Crystal & Space group & Case & Functional & Result & observed \\
\hline
MgCu2-type SrAl$_2$ & Fd$\bar{3}$m, no. 227 & - & PET-OMAD-S (machine-learned potential) & shear modulus (VRH average) 35.79 GPa; E$_{VRH}$ 86.42 GPa; elastic stiffness constant C$_{11}$ 97.78 GPa; elastic stiffness constant C$_{12}$ 24.91 GPa; elastic stiffness constant C$_{44}$ 35.37 GPa; Hill-averaged Poisson ratio 0.207 & - \\
InAl$_4$N$_5$ & R3m, no. 160 & - & SevenNet-0 (machine-learned potential) & shear modulus (VRH average) 87.12 GPa; E$_{VRH}$ 226.1 GPa; elastic stiffness constant C$_{11}$ 320.7 GPa; elastic stiffness constant C$_{12}$ 120.5 GPa; elastic stiffness constant C$_{13}$ 101.7 GPa; elastic stiffness constant C$_{33}$ 389.3 GPa & - \\
Y2CoAl8 & P4/mmm & - & SevenNet-0 (machine-learned potential) & shear modulus (VRH average) 32.52 GPa; E$_{VRH}$ 85.75 GPa; elastic stiffness constant C$_{11}$ 115.1 GPa; elastic stiffness constant C$_{12}$ 56.98 GPa; elastic stiffness constant C$_{13}$ 58.63 GPa; elastic stiffness constant C$_{33}$ 132.0 GPa & - \\
HfGeSi2O8 & C2 & - & MACE-MPA-0+D3(BJ) (machine-learned potential) & shear modulus (VRH average) 19.43 GPa; E$_{VRH}$ 41.80 GPa; Hill-averaged Poisson ratio 0.075; speed of sound (longitudinal, polycrystalline) 3.351 km s⁻¹; v$_t$ (polycrystal) 2.271 km s⁻¹; Θ$_D$ (elastic) 292.8 K & - \\
3R-WSe$_2$ & - & - & rev-vdW-DF2 & shear modulus (VRH average) 35.61 GPa; E$_{VRH}$ 86.31 GPa; elastic stiffness constant C$_{11}$ 191.3 GPa; elastic stiffness constant C$_{12}$ 38.81 GPa; elastic stiffness constant C$_{13}$ 14.16 GPa & WSe2 (P63/mmc): Young's modulus = 258.6 GPa (monolayer) \\
Ag & - & - & GFN1-xTB (tight binding) & shear modulus (VRH average) 21.96 GPa; E$_{VRH}$ 61.85 GPa; elastic stiffness constant C$_{11}$ 130.5 GPa; elastic stiffness constant C$_{12}$ 103.2 GPa; elastic stiffness constant C$_{44}$ 30.19 GPa & shear modulus = 28 GPa (single crystal), Young's modulus = 82.7 GPa (fcc), C11 = 124 GPa (single crystal, 300 K), C12 = 93.7 GPa (single crystal, 298 K), C44 = 46 GPa (cubic, single crystal, 298 K) \\
K$_2$TeCl$_6$ & Fm$\bar{3}$m, no. 225 & at the lattice parameters of Tl$_2$TeCl$_6$ & DFT (LDA) & shear modulus (VRH average) 10.79 GPa; E$_{VRH}$ 28.42 GPa; elastic stiffness constant C$_{11}$ 36.77 GPa; elastic stiffness constant C$_{12}$ 20.43 GPa; elastic stiffness constant C$_{44}$ 13.00 GPa & - \\
In$_3$GaP$_4$ & Pmm2, no. 25 & at the lattice parameters of In$_3$GaAs$_4$ & MACE-MPA-0 (machine-learned potential) & shear modulus (VRH average) 27.57 GPa; E$_{VRH}$ 67.37 GPa; Hill-averaged Poisson ratio 0.222; speed of sound (longitudinal, polycrystalline) 4.416 km s⁻¹; v$_t$ (polycrystal) 2.640 km s⁻¹; Θ$_D$ (elastic) 285.6 K & - \\